scission of CH3NC* into CH2NC* and H* on the (100) face of the δ phase of Ni2Si terminated by Ni (axes b < a < c); harmonic transition-state theory on r2SCAN+rVV10//rev-vdW-DF2 (remark: the same calculation in rev-vdW-DF2 missed its lab check on barriers); decadic logarithm of the forward rate coefficient in s⁻¹ at 200 °C 3.1; decadic logarithm of the forward rate coefficient in s⁻¹ at 300 °C 4.7; decadic logarithm of the forward rate coefficient in s⁻¹ at 400 °C 5.9; base-10 logarithm of the per-site reverse rate constant in s⁻¹ at 300 °C and unit coverages 9.2